thortveitite (Sc2Si2O7) in C2/m, face: (0 1 0) | r²SCAN | {010} Wulff area fraction 4 %